Relaxed structures from a DFT study of these cases:
- (benzene)(1,3-cyclohexadiene)ruthenium adsorbed on TiN(111), with a full layer of O in the places of the next N, and H on one O in three
- the reaction O-H* + Ru(C6H6)(chd) → O-Ru(C6H6)(chd·H)* (Ru(C6H6)(chd) = (benzene)(1,3-cyclohexadiene)ruthenium) on TiN(111), with a full layer of O in the places of the next N, and H on one O in three
- the reaction O-H* + Ru(C6H6)(chd) → O-Ru(chd)(C6H6·H)* (Ru(C6H6)(chd) = (benzene)(1,3-cyclohexadiene)ruthenium) on TiN(111), with a full layer of O in the places of the next N, and H on one O in three
- the reaction Ru(C6H6)(chd) → Ru(C6H6)* + chd (Ru(C6H6)(chd) = (benzene)(1,3-cyclohexadiene)ruthenium) on TiN(111), with a full layer of O in the places of the next N, and H on one O in three
- the reaction Ru(C6H6)(chd) → C12H13Ru* + H* (by C-H scission; Ru(C6H6)(chd) = (benzene)(1,3-cyclohexadiene)ruthenium) on TiN(111), with a full layer of O in the places of the next N, and H on one O in three

They can include metastable forms and reference structures, such as a clean host or a free molecule. Learned potentials proposed many of the starting structures, and made any amorphous part.

A slab (C12H18N36O24RuTi48), relaxed in r2SCAN+rVV10 with the first 48 atoms held:
139
Lattice="10.3475 0 0 -5.1737 8.9612 0 0 0 32.5" pbc="T T F"
O 1.725 0 6
O 6.898 0 6
O -0.862 1.494 6
O 4.312 1.494 6
O 1.725 2.987 6
O 6.898 2.987 6
O -0.862 4.481 6
O 4.312 4.481 6
O -3.449 5.974 6
O 1.725 5.974 6
O -0.862 7.468 6
O 4.312 7.468 6
Ti 3.449 0 6.95
Ti 8.623 0 6.95
Ti 0.862 1.494 6.95
Ti 6.036 1.494 6.95
Ti -1.725 2.987 6.95
Ti 3.449 2.987 6.95
Ti 0.862 4.481 6.95
Ti 6.036 4.481 6.95
Ti -1.725 5.974 6.95
Ti 3.449 5.974 6.95
Ti -4.312 7.468 6.95
Ti 0.862 7.468 6.95
N 0 0 8.17
N 5.174 0 8.17
N 2.587 1.494 8.17
N 7.761 1.494 8.17
N 0 2.987 8.17
N 5.174 2.987 8.17
N -2.587 4.481 8.17
N 2.587 4.481 8.17
N 0 5.974 8.17
N 5.174 5.974 8.17
N -2.587 7.468 8.17
N 2.587 7.468 8.17
Ti 1.725 0 9.389
Ti 6.898 0 9.389
Ti -0.862 1.494 9.389
Ti 4.312 1.494 9.389
Ti 1.725 2.987 9.389
Ti 6.898 2.987 9.389
Ti -0.862 4.481 9.389
Ti 4.312 4.481 9.389
Ti -3.449 5.974 9.389
Ti 1.725 5.974 9.389
Ti -0.862 7.468 9.389
Ti 4.312 7.468 9.389
N 0.86 1.497 10.612
N 6.034 1.497 10.613
N -1.72 2.987 10.612
N 3.454 2.987 10.612
N 0.86 4.477 10.612
N 6.034 4.476 10.613
N -1.726 5.977 10.612
N 3.447 5.977 10.613
N -4.307 7.467 10.612
N 0.866 7.467 10.611
N -1.727 8.957 10.612
N 3.446 8.957 10.611
Ti 2.585 1.494 11.833
Ti 7.759 1.495 11.833
Ti 2.586 4.478 11.835
Ti 7.761 4.477 11.835
Ti 0 5.974 11.833
Ti 5.173 5.972 11.834
Ti -2.586 7.466 11.848
Ti 2.587 7.469 11.847
Ti -5.173 8.959 11.831
Ti 0 8.958 11.833
Ti 0 2.987 11.85
Ti 5.173 2.987 11.851
N -0.859 1.504 13.065
N 4.317 1.503 13.068
N 1.713 2.986 13.065
N 6.888 2.987 13.07
N -0.858 4.467 13.066
N 4.317 4.468 13.069
N -3.445 5.983 13.066
N 1.729 5.982 13.068
N -0.875 7.468 13.065
N 4.298 7.464 13.064
N 1.729 8.948 13.065
N -3.444 8.95 13.066
Ti 3.488 0.068 14.249
Ti 8.661 0.064 14.239
Ti 0.896 1.433 14.246
Ti 6.078 1.423 14.248
Ti 0.894 4.535 14.248
Ti -1.686 5.908 14.239
Ti 5.953 7.467 14.249
Ti 3.366 2.986 14.251
Ti 8.551 2.986 14.261
Ti 6.077 4.548 14.251
Ti 3.488 5.903 14.251
Ti 0.78 7.465 14.251
O 2.587 1.489 15.266
O 7.761 1.487 15.267
O -2.586 4.483 15.272
O 2.585 4.481 15.271
O -0.001 5.972 15.262
O 5.174 5.973 15.267
O -0.001 8.959 15.266
O 5.172 8.957 15.253
O 0.001 2.981 15.396
O 5.173 2.984 15.383
O -2.59 7.468 15.384
O 2.587 7.469 15.385
H 5.171 2.973 16.345
H -2.598 7.476 16.347
H 2.602 7.494 16.348
H 0.008 2.967 16.378
H 9.09 1.09 17.221
H -1.219 4.938 17.197
H 1.325 1.084 17.271
H 1.291 4.95 17.251
C 9.65 1.063 18.149
C -0.692 4.788 18.131
C 0.729 1.061 18.176
C 0.725 4.793 18.161
Ru -0.001 2.855 19.09
H -2.497 4.481 19.286
C -1.417 4.54 19.319
C 9.047 1.163 19.442
C 1.401 4.547 19.377
H 2.482 4.494 19.391
C 1.282 1.16 19.491
H 2.351 1.356 19.545
H 7.977 1.362 19.454
H -4.046 8.246 20.535
H 3.984 8.248 20.489
C 0.735 0.307 20.618
C 9.549 0.309 20.588
C -0.736 4.357 20.556
C 0.67 4.36 20.585
H 9.146 0.698 21.527
H -1.297 4.162 21.46
H 1.194 4.166 21.512
H 1.101 0.696 21.572

A slab (C12H18N36O24RuTi48), relaxed in r2SCAN+rVV10 with the first 48 atoms held:
139
Lattice="10.3475 0 0 -5.1737 8.9612 0 0 0 32.5" pbc="T T F"
O 1.725 0 6
O 6.898 0 6
O -0.862 1.494 6
O 4.312 1.494 6
O 1.725 2.987 6
O 6.898 2.987 6
O -0.862 4.481 6
O 4.312 4.481 6
O -3.449 5.974 6
O 1.725 5.974 6
O -0.862 7.468 6
O 4.312 7.468 6
Ti 3.449 0 6.95
Ti 8.623 0 6.95
Ti 0.862 1.494 6.95
Ti 6.036 1.494 6.95
Ti -1.725 2.987 6.95
Ti 3.449 2.987 6.95
Ti 0.862 4.481 6.95
Ti 6.036 4.481 6.95
Ti -1.725 5.974 6.95
Ti 3.449 5.974 6.95
Ti -4.312 7.468 6.95
Ti 0.862 7.468 6.95
N 0 0 8.17
N 5.174 0 8.17
N 2.587 1.494 8.17
N 7.761 1.494 8.17
N 0 2.987 8.17
N 5.174 2.987 8.17
N -2.587 4.481 8.17
N 2.587 4.481 8.17
N 0 5.974 8.17
N 5.174 5.974 8.17
N -2.587 7.468 8.17
N 2.587 7.468 8.17
Ti 1.725 0 9.389
Ti 6.898 0 9.389
Ti -0.862 1.494 9.389
Ti 4.312 1.494 9.389
Ti 1.725 2.987 9.389
Ti 6.898 2.987 9.389
Ti -0.862 4.481 9.389
Ti 4.312 4.481 9.389
Ti -3.449 5.974 9.389
Ti 1.725 5.974 9.389
Ti -0.862 7.468 9.389
Ti 4.312 7.468 9.389
N 0.86 1.496 10.612
N 6.033 1.496 10.613
N -1.721 2.987 10.612
N 3.454 2.987 10.612
N 0.86 4.477 10.612
N 6.034 4.477 10.612
N -1.726 5.977 10.612
N 3.448 5.978 10.613
N -4.307 7.467 10.612
N 0.867 7.467 10.612
N -1.727 8.957 10.611
N 3.447 8.957 10.613
Ti 2.586 1.493 11.831
Ti 7.76 1.493 11.834
Ti 0 2.986 11.848
Ti 5.175 2.989 11.848
Ti -2.586 4.478 11.834
Ti 2.587 4.479 11.834
Ti -0.001 5.974 11.835
Ti 5.173 5.974 11.836
Ti -2.586 7.467 11.85
Ti 0 8.957 11.833
Ti 5.173 8.957 11.834
Ti 2.586 7.468 11.851
N -0.859 1.504 13.065
N 4.316 1.501 13.065
N 1.712 2.988 13.064
N 6.885 2.984 13.066
N -0.857 4.469 13.068
N 4.316 4.468 13.067
N -3.445 5.984 13.066
N 1.73 5.983 13.069
N -0.874 7.466 13.066
N 4.301 7.466 13.07
N -3.445 8.947 13.064
N 1.731 8.948 13.067
Ti 3.482 0.057 14.247
Ti 8.664 0.067 14.249
Ti 0.901 1.426 14.237
Ti 6.076 1.422 14.248
Ti 3.366 2.985 14.249
Ti 6.074 4.544 14.242
Ti -1.691 5.915 14.247
Ti 3.491 5.903 14.25
Ti 8.54 2.987 14.251
Ti 0.901 4.548 14.251
Ti 0.78 7.466 14.251
Ti 5.964 7.466 14.261
O 0 0.002 15.267
O 5.173 -0.001 15.266
O 2.586 1.493 15.252
O 7.76 1.491 15.266
O 2.586 4.477 15.267
O 7.759 4.478 15.263
O -0.001 5.97 15.271
O 5.176 5.968 15.273
O 0 2.982 15.384
O 5.171 2.983 15.384
O -2.586 7.471 15.396
O 2.586 7.467 15.383
H 0.013 2.952 16.347
H 5.163 2.971 16.348
H 2.583 7.476 16.346
H -2.579 7.486 16.378
H 1.315 0.396 17.223
H 6.573 5.513 17.207
H 3.898 0.405 17.261
H -1.266 5.515 17.292
C 1.879 0.431 18.148
C -3.261 5.671 18.147
C 3.306 0.435 18.169
C -1.845 5.672 18.195
Ru -2.591 7.61 19.101
C 6.345 5.923 19.323
H 5.264 5.976 19.276
C 1.284 0.342 19.446
C -1.187 5.931 19.418
H -0.106 5.99 19.447
H 0.214 0.14 19.467
H 4.936 0.154 19.532
C 3.866 0.348 19.482
H 1.398 2.23 20.471
H 3.717 2.232 20.51
C 1.79 1.209 20.581
C 3.324 1.211 20.604
C -3.339 6.118 20.568
C -1.934 6.123 20.616
H 1.391 0.831 21.526
H -1.423 6.325 21.548
H 6.433 6.319 21.462
H 3.695 0.829 21.559

A slab (C12H18N36O24RuTi48), relaxed in r2SCAN+rVV10 with the first 48 atoms held:
139
Lattice="10.3475 0 0 -5.1737 8.9612 0 0 0 32.5" pbc="T T F"
O 1.725 0 6
O 6.898 0 6
O -0.862 1.494 6
O 4.312 1.494 6
O 1.725 2.987 6
O 6.898 2.987 6
O -0.862 4.481 6
O 4.312 4.481 6
O -3.449 5.974 6
O 1.725 5.974 6
O -0.862 7.468 6
O 4.312 7.468 6
Ti 3.449 0 6.95
Ti 8.623 0 6.95
Ti 0.862 1.494 6.95
Ti 6.036 1.494 6.95
Ti -1.725 2.987 6.95
Ti 3.449 2.987 6.95
Ti 0.862 4.481 6.95
Ti 6.036 4.481 6.95
Ti -1.725 5.974 6.95
Ti 3.449 5.974 6.95
Ti -4.312 7.468 6.95
Ti 0.862 7.468 6.95
N 0 0 8.17
N 5.174 0 8.17
N 2.587 1.494 8.17
N 7.761 1.494 8.17
N 0 2.987 8.17
N 5.174 2.987 8.17
N -2.587 4.481 8.17
N 2.587 4.481 8.17
N 0 5.974 8.17
N 5.174 5.974 8.17
N -2.587 7.468 8.17
N 2.587 7.468 8.17
Ti 1.725 0 9.389
Ti 6.898 0 9.389
Ti -0.862 1.494 9.389
Ti 4.312 1.494 9.389
Ti 1.725 2.987 9.389
Ti 6.898 2.987 9.389
Ti -0.862 4.481 9.389
Ti 4.312 4.481 9.389
Ti -3.449 5.974 9.389
Ti 1.725 5.974 9.389
Ti -0.862 7.468 9.389
Ti 4.312 7.468 9.389
N 0.86 1.497 10.612
N 6.034 1.497 10.612
N -1.721 2.987 10.612
N 3.453 2.986 10.612
N 0.86 4.476 10.611
N 6.034 4.476 10.613
N -1.728 5.978 10.612
N 3.447 5.978 10.612
N -4.307 7.468 10.613
N 0.866 7.467 10.612
N -1.727 8.957 10.612
N 3.447 8.958 10.612
Ti 0 0 11.835
Ti 2.584 1.492 11.833
Ti 7.759 1.493 11.834
Ti 0 2.987 11.85
Ti 5.174 2.986 11.848
Ti -2.587 4.479 11.834
Ti 2.587 4.479 11.831
Ti -0.003 5.973 11.832
Ti 5.173 5.973 11.834
Ti 2.588 7.469 11.848
Ti 0.001 8.959 11.833
Ti -2.586 7.466 11.85
N -0.856 1.502 13.066
N 4.318 1.502 13.066
N 1.711 2.984 13.064
N 6.885 2.986 13.068
N -0.857 4.47 13.065
N 4.319 4.469 13.065
N -3.444 5.982 13.069
N 1.73 5.983 13.065
N -0.876 7.466 13.067
N 4.298 7.466 13.066
N 1.729 8.949 13.066
N -3.445 8.951 13.069
Ti 3.489 0.067 14.248
Ti 8.659 0.065 14.243
Ti 3.37 2.987 14.242
Ti 8.553 2.986 14.245
Ti 0.897 4.539 14.245
Ti 3.49 5.903 14.249
Ti 0.781 7.466 14.249
Ti 5.954 7.468 14.249
Ti 0.899 1.429 14.257
Ti 6.078 1.422 14.252
Ti 6.076 4.547 14.254
Ti -1.684 5.901 14.251
O 2.589 1.49 15.263
O 7.761 1.491 15.264
O 2.588 4.48 15.252
O 7.758 4.476 15.272
O 0 5.972 15.266
O 5.172 5.972 15.268
O -0.002 8.959 15.266
O 5.169 8.96 15.272
O -0.002 2.992 15.393
O 5.168 2.983 15.387
O -2.587 7.466 15.382
O 2.586 7.464 15.384
H 5.129 2.973 16.35
H -2.582 7.468 16.345
H 2.583 7.454 16.347
H -0.01 3.027 16.369
H 9.49 1.034 17.199
H 2.04 2.733 17.208
H 7.991 3.033 17.293
H 0.919 5.012 17.26
C 9.262 1.497 18.152
C 8.413 2.629 18.206
C 1.942 3.241 18.164
C 1.265 4.504 18.154
H 4.004 3.553 18.684
H 3.379 1.968 19.112
C 3.123 3.03 19.09
Ru 0.043 3.105 19.216
H 0.121 0.088 19.291
C -0.53 0.951 19.344
C 8.166 3.259 19.446
H 7.552 4.151 19.492
C 0.972 5.006 19.453
H 0.377 5.901 19.599
C 2.796 3.544 20.497
C 1.409 4.154 20.517
C -0.797 1.565 20.58
C 8.743 2.736 20.629
H 3.536 4.285 20.828
H 2.835 2.727 21.222
H -0.344 1.184 21.486
H 1.036 4.401 21.509
H -1.758 3.241 21.574

A slab (C12H18N36O24RuTi48), relaxed in r2SCAN+rVV10 with the first 48 atoms held:
139
Lattice="10.3475 0 0 -5.1737 8.9612 0 0 0 32.5" pbc="T T F"
O 1.725 0 6
O 6.898 0 6
O -0.862 1.494 6
O 4.312 1.494 6
O 1.725 2.987 6
O 6.898 2.987 6
O -0.862 4.481 6
O 4.312 4.481 6
O -3.449 5.974 6
O 1.725 5.974 6
O -0.862 7.468 6
O 4.312 7.468 6
Ti 3.449 0 6.95
Ti 8.623 0 6.95
Ti 0.862 1.494 6.95
Ti 6.036 1.494 6.95
Ti -1.725 2.987 6.95
Ti 3.449 2.987 6.95
Ti 0.862 4.481 6.95
Ti 6.036 4.481 6.95
Ti -1.725 5.974 6.95
Ti 3.449 5.974 6.95
Ti -4.312 7.468 6.95
Ti 0.862 7.468 6.95
N 0 0 8.17
N 5.174 0 8.17
N 2.587 1.494 8.17
N 7.761 1.494 8.17
N 0 2.987 8.17
N 5.174 2.987 8.17
N -2.587 4.481 8.17
N 2.587 4.481 8.17
N 0 5.974 8.17
N 5.174 5.974 8.17
N -2.587 7.468 8.17
N 2.587 7.468 8.17
Ti 1.725 0 9.389
Ti 6.898 0 9.389
Ti -0.862 1.494 9.389
Ti 4.312 1.494 9.389
Ti 1.725 2.987 9.389
Ti 6.898 2.987 9.389
Ti -0.862 4.481 9.389
Ti 4.312 4.481 9.389
Ti -3.449 5.974 9.389
Ti 1.725 5.974 9.389
Ti -0.862 7.468 9.389
Ti 4.312 7.468 9.389
N 0.86 1.496 10.613
N 6.034 1.496 10.612
N -1.721 2.986 10.612
N 3.453 2.986 10.612
N 0.86 4.477 10.612
N 6.033 4.477 10.612
N -1.727 5.978 10.613
N 3.447 5.978 10.612
N -4.307 7.468 10.612
N 0.867 7.467 10.612
N -1.726 8.956 10.613
N 3.447 8.957 10.612
Ti 2.586 1.492 11.834
Ti 7.76 1.493 11.834
Ti 0 2.988 11.848
Ti 5.175 2.985 11.848
Ti 2.587 4.478 11.831
Ti 7.761 4.478 11.833
Ti -0.002 5.975 11.833
Ti 5.172 5.975 11.833
Ti 0 8.958 11.836
Ti 5.173 8.959 11.835
Ti -2.588 7.468 11.85
Ti 2.587 7.468 11.851
N -0.858 1.501 13.068
N 4.315 1.503 13.066
N 1.711 2.984 13.064
N 6.886 2.988 13.065
N -0.858 4.468 13.066
N 4.317 4.469 13.065
N -3.444 5.984 13.068
N 1.728 5.984 13.064
N -0.873 7.467 13.07
N 4.299 7.467 13.066
N -3.443 8.949 13.069
N 1.729 8.948 13.067
Ti 8.655 0.055 14.249
Ti 6.074 1.427 14.24
Ti 3.366 2.986 14.249
Ti 0.901 4.545 14.239
Ti 6.075 4.548 14.249
Ti -1.683 5.903 14.248
Ti 3.483 5.914 14.246
Ti 3.49 0.068 14.251
Ti 0.901 1.422 14.25
Ti 8.54 2.984 14.251
Ti 0.79 7.466 14.261
Ti 5.953 7.467 14.252
O 5.174 0.002 15.272
O 10.346 0 15.271
O 2.587 1.492 15.267
O 7.76 1.491 15.263
O 2.585 4.476 15.252
O 7.759 4.479 15.266
O 0 5.968 15.268
O 5.173 5.97 15.266
O 0 2.988 15.384
O 5.171 2.988 15.384
O -2.588 7.465 15.383
O 2.587 7.46 15.396
H 0.011 3.013 16.348
H 5.164 2.997 16.348
H -2.588 7.455 16.346
H 2.592 7.442 16.377
H 6.55 0.431 17.17
H 1.315 5.543 17.236
H 9.058 0.461 17.281
H 3.899 5.569 17.257
C 7.057 0.283 18.115
C 8.472 0.301 18.178
C 1.885 5.522 18.157
C 3.313 5.54 18.168
Ru 2.568 7.321 19.09
H 0.052 8.922 19.225
C 6.305 0.031 19.285
C 9.119 0.058 19.411
H 10.199 0.011 19.451
C 1.298 5.613 19.458
C 3.878 5.647 19.477
H 0.226 5.801 19.486
H 4.945 5.859 19.519
H 1.444 3.737 20.505
H 3.764 3.768 20.519
C 1.783 8.811 20.538
C 1.824 4.765 20.598
C 3.357 4.785 20.609
C 3.187 8.825 20.602
H 1.202 8.605 21.426
H 1.427 5.149 21.542
H 3.692 8.636 21.54
H 3.73 5.178 21.558

A slab (C12H18N36O24RuTi48), relaxed in r2SCAN+rVV10 with the first 48 atoms held:
139
Lattice="10.3475 0 0 -5.1737 8.9612 0 0 0 32.5" pbc="T T F"
O 1.725 0 6
O 6.898 0 6
O -0.862 1.494 6
O 4.312 1.494 6
O 1.725 2.987 6
O 6.898 2.987 6
O -0.862 4.481 6
O 4.312 4.481 6
O -3.449 5.974 6
O 1.725 5.974 6
O -0.862 7.468 6
O 4.312 7.468 6
Ti 3.449 0 6.95
Ti 8.623 0 6.95
Ti 0.862 1.494 6.95
Ti 6.036 1.494 6.95
Ti -1.725 2.987 6.95
Ti 3.449 2.987 6.95
Ti 0.862 4.481 6.95
Ti 6.036 4.481 6.95
Ti -1.725 5.974 6.95
Ti 3.449 5.974 6.95
Ti -4.312 7.468 6.95
Ti 0.862 7.468 6.95
N 0 0 8.17
N 5.174 0 8.17
N 2.587 1.494 8.17
N 7.761 1.494 8.17
N 0 2.987 8.17
N 5.174 2.987 8.17
N -2.587 4.481 8.17
N 2.587 4.481 8.17
N 0 5.974 8.17
N 5.174 5.974 8.17
N -2.587 7.468 8.17
N 2.587 7.468 8.17
Ti 1.725 0 9.389
Ti 6.898 0 9.389
Ti -0.862 1.494 9.389
Ti 4.312 1.494 9.389
Ti 1.725 2.987 9.389
Ti 6.898 2.987 9.389
Ti -0.862 4.481 9.389
Ti 4.312 4.481 9.389
Ti -3.449 5.974 9.389
Ti 1.725 5.974 9.389
Ti -0.862 7.468 9.389
Ti 4.312 7.468 9.389
N 0.86 1.497 10.612
N 6.034 1.497 10.612
N -1.721 2.986 10.612
N 3.454 2.987 10.612
N 0.86 4.476 10.612
N 6.034 4.477 10.612
N -1.727 5.977 10.612
N 3.447 5.978 10.612
N -4.307 7.467 10.613
N 0.867 7.467 10.613
N -1.726 8.957 10.612
N 3.446 8.958 10.612
Ti 2.585 1.492 11.831
Ti 7.758 1.493 11.836
Ti -0.001 2.987 11.848
Ti 5.174 2.988 11.85
Ti 2.588 4.48 11.833
Ti 7.76 4.479 11.835
Ti -0.002 5.973 11.833
Ti 5.172 5.973 11.835
Ti -2.586 7.468 11.848
Ti 0.001 8.96 11.834
Ti 5.172 8.96 11.834
Ti 2.588 7.468 11.85
N -0.856 1.502 13.067
N 4.318 1.502 13.064
N 1.712 2.986 13.065
N 6.884 2.984 13.068
N -0.855 4.47 13.065
N 4.317 4.47 13.065
N -3.445 5.982 13.068
N 1.73 5.984 13.066
N -0.876 7.465 13.066
N 4.298 7.467 13.069
N -3.444 8.948 13.065
N 1.729 8.952 13.07
Ti 3.488 0.066 14.244
Ti 0.903 1.422 14.249
Ti 3.377 2.986 14.244
Ti 8.547 2.987 14.242
Ti 0.902 4.548 14.249
Ti 6.069 4.538 14.249
Ti 3.491 5.903 14.249
Ti 0.781 7.468 14.248
Ti 8.662 0.069 14.251
Ti 6.071 1.429 14.259
Ti -1.684 5.901 14.25
Ti 5.955 7.466 14.251
O 0 -0.001 15.269
O 2.587 1.487 15.251
O 7.761 1.494 15.272
O 2.585 4.481 15.261
O 7.76 4.479 15.262
O 0 5.972 15.266
O 5.175 5.972 15.273
O -0.005 8.959 15.269
O 0.004 2.985 15.385
O 5.162 2.988 15.399
O -2.586 7.466 15.384
O 2.585 7.465 15.383
H 0.025 2.983 16.349
H -2.568 7.478 16.347
H 2.578 7.455 16.345
H 5.094 2.97 16.372
H 7.305 2.769 17.112
H 2.544 3.189 17.243
H 4.196 1.335 17.312
H 6.145 4.997 17.292
H 1.756 1.827 18.016
C 2.56 2.569 18.14
C 7.131 3.213 18.083
C 3.891 1.84 18.228
C 6.468 4.474 18.184
H 8.068 1.577 19.146
H 2.296 4.488 19.114
C 7.568 2.534 19.24
C 4.234 1.157 19.439
Ru 5.361 2.96 19.418
C 2.332 3.429 19.386
H 4.731 0.194 19.47
C 6.212 5.019 19.455
H 5.667 5.95 19.545
H 1.364 3.2 19.853
C 3.449 3.217 20.383
C 7.281 3.07 20.518
C 3.972 1.905 20.623
C 6.602 4.311 20.625
H 3.43 3.886 21.242
H 7.567 2.533 21.413
H 4.267 1.543 21.602
H 6.35 4.705 21.601

A slab (C12H18N36O24RuTi48), relaxed in r2SCAN+rVV10 with the first 48 atoms held:
139
Lattice="10.3475 0 0 -5.1737 8.9612 0 0 0 32.5" pbc="T T F"
O 1.725 0 6
O 6.898 0 6
O -0.862 1.494 6
O 4.312 1.494 6
O 1.725 2.987 6
O 6.898 2.987 6
O -0.862 4.481 6
O 4.312 4.481 6
O -3.449 5.974 6
O 1.725 5.974 6
O -0.862 7.468 6
O 4.312 7.468 6
Ti 3.449 0 6.95
Ti 8.623 0 6.95
Ti 0.862 1.494 6.95
Ti 6.036 1.494 6.95
Ti -1.725 2.987 6.95
Ti 3.449 2.987 6.95
Ti 0.862 4.481 6.95
Ti 6.036 4.481 6.95
Ti -1.725 5.974 6.95
Ti 3.449 5.974 6.95
Ti -4.312 7.468 6.95
Ti 0.862 7.468 6.95
N 0 0 8.17
N 5.174 0 8.17
N 2.587 1.494 8.17
N 7.761 1.494 8.17
N 0 2.987 8.17
N 5.174 2.987 8.17
N -2.587 4.481 8.17
N 2.587 4.481 8.17
N 0 5.974 8.17
N 5.174 5.974 8.17
N -2.587 7.468 8.17
N 2.587 7.468 8.17
Ti 1.725 0 9.389
Ti 6.898 0 9.389
Ti -0.862 1.494 9.389
Ti 4.312 1.494 9.389
Ti 1.725 2.987 9.389
Ti 6.898 2.987 9.389
Ti -0.862 4.481 9.389
Ti 4.312 4.481 9.389
Ti -3.449 5.974 9.389
Ti 1.725 5.974 9.389
Ti -0.862 7.468 9.389
Ti 4.312 7.468 9.389
N 0.86 1.497 10.613
N 6.034 1.497 10.612
N -1.72 2.987 10.612
N 3.454 2.987 10.612
N 0.86 4.476 10.613
N 6.034 4.477 10.612
N -1.727 5.977 10.613
N 3.447 5.977 10.612
N -4.308 7.467 10.612
N 0.866 7.467 10.612
N -1.727 8.957 10.611
N 3.446 8.957 10.612
Ti 2.585 1.494 11.833
Ti 7.759 1.494 11.833
Ti 2.587 4.477 11.835
Ti 7.76 4.478 11.835
Ti -0.001 5.972 11.834
Ti 5.173 5.973 11.834
Ti -2.587 7.469 11.848
Ti 2.588 7.466 11.847
Ti 0 8.959 11.831
Ti 5.174 8.959 11.833
Ti -0.001 2.988 11.85
Ti 5.174 2.988 11.85
N -0.857 1.503 13.067
N 4.315 1.504 13.064
N 1.714 2.986 13.07
N 6.886 2.986 13.066
N -0.856 4.468 13.069
N 4.316 4.467 13.066
N -3.445 5.982 13.069
N 1.729 5.984 13.066
N -0.876 7.464 13.064
N 4.299 7.468 13.066
N -3.445 8.948 13.065
N 1.73 8.95 13.065
Ti 3.487 0.064 14.239
Ti 8.662 0.068 14.249
Ti 0.904 1.423 14.247
Ti 6.07 1.433 14.246
Ti 6.068 4.535 14.248
Ti 3.487 5.908 14.24
Ti 0.779 7.467 14.249
Ti 3.377 2.986 14.261
Ti 8.54 2.986 14.251
Ti 0.903 4.548 14.251
Ti -1.686 5.902 14.251
Ti 5.953 7.465 14.252
O 2.587 1.487 15.267
O 7.76 1.489 15.266
O 2.587 4.482 15.272
O 7.758 4.481 15.272
O 0 5.973 15.267
O 5.172 5.972 15.263
O -0.002 8.957 15.252
O 5.172 8.959 15.266
O 0 2.983 15.383
O 5.174 2.98 15.396
O -2.586 7.469 15.385
O 2.584 7.469 15.384
H 0 2.971 16.345
H -2.571 7.499 16.348
H 2.575 7.481 16.348
H 5.181 2.964 16.377
H 3.925 1.074 17.217
H 3.93 4.921 17.2
H 6.508 1.089 17.271
H 6.441 4.954 17.259
C 4.483 1.05 18.145
C 4.458 4.772 18.134
C 5.91 1.06 18.175
C 5.874 4.788 18.167
Ru 5.163 2.845 19.091
H 2.653 4.447 19.286
C 3.733 4.516 19.321
C 3.879 1.141 19.438
C 6.55 4.544 19.384
H 7.631 4.498 19.399
C 6.46 1.162 19.492
H 2.807 1.332 19.452
H 7.527 1.369 19.548
H -1.165 8.221 20.474
H 1.153 8.248 20.541
C 4.386 0.286 20.582
C 5.919 0.305 20.618
C 4.413 4.333 20.559
C 5.819 4.347 20.591
H 3.974 0.663 21.521
H 3.852 4.128 21.461
H 6.343 4.153 21.517
H 6.276 0.702 21.572
